DFT results

Calculations on substitutional Mo on the Ta site (Mo(Ta)) in tantalum nitride (Ta4N3) (#139) (an ordered alloy, the lowest of the inequivalent sites, rich limits set by the pure elements or spontaneous vacancies, ignoring other compounds) with RPBE on r2SCAN geometries (remark: not checked against measurements) yield a dissolution energy of Mo from bulk Mo (Ta-rich) of 0.67 eV and a dissolution energy of Mo from bulk Mo (N-rich) of 0.59 eV. Calculations on a single interstitial Cu atom in a-HfO2 (charge +1, Fermi level at mid-gap, mean over cells' lowest sites) with HSE06 on r2SCAN geometries (remark: not checked against measurements; a learned potential made the glass; the glass settled further in some cells) yield a solution energy referenced to the isolated Cu atom of -2.50 eV. Calculations on Cl trapped at a vacancy of Os in OsAl (Pm-3m) (Cl next to 8 Al and 5 Os, including the vacancy's formation, Cl taken from HCl with release of H2, removed Os referred to the pure element) with r2SCAN+rVV10 on rescaled r2SCAN geometries (remark: not checked against measurements) yield an E_sol (no ZPE) of 3.86 eV and an E_sol incl. r2SCAN ZPE of 3.84 eV. With RPBE on rescaled r2SCAN geometries, we obtain for the O interstitial (O(i)) in titanium monoaluminide (#123) (most stable site, O next to 1 Al and 4 Ti, O taken from H2O with release of H2) (remark: not checked against measurements; run without spin, though r2SCAN would give the crystal moments) an E_sol (no ZPE) of -0.66 eV and an E_sol incl. r2SCAN ZPE of -0.87 eV.